Simulation summary

GGA-PBEsol predicts that tetragonal KHg2GaSe4 in I-4 has a volume of 29.9 Å³/atom.
DFT-LDA predicts that tetragonal Mn3Pt2 in P4/mmm (remark: not the ground state; doubtful) has a calculated band gap of 0.00 eV.
SG4 predicts that tetragonal ordered PtSe0.25S0.75 in I-42m has a shear modulus (Hill average) of 28.50 GPa, a Young's modulus (Hill average) of 80.12 GPa, a highest zone-centre vibration of the computed cell of 447.3 cm⁻¹, an energy of mixing from PtS and PtSe in the P42/mmc structure of 16.60 meV/atom and a Poisson's ratio (Hill average) of 0.406.
r²SCAN predicts that orthorhombic SrZnInAl2 in Imm2 has a volume of 22.6 Å³/atom.
PET-OMat-S (machine-learned potential) gives hexagonal Lu3ScB8 in P6/mmm an elastic constant C44 of 174.7 GPa, a highest zone-centre vibration of the computed cell of 736.6 cm⁻¹, an energy of mixing from ScB2 and LuB2 in the P6/mmm structure of 7.511 meV/atom, a Poisson's ratio (Hill average) of 0.120, a longitudinal speed of sound in a polycrystal of 6.953 km/s and a transverse speed of sound in a polycrystal of 4.568 km/s.
rVV10 gives beta-lead(II) oxide (remark: without LO-TO splitting) a top optical phonon of 392 cm-1.
HISS+SOC gives Ba4S3Se in Pm-3m a calculated band gap of 3.23 eV.
HSE predicts that trigonal SrMn2Cl6 in P-31m has an energy of formation of -1.96 eV/atom.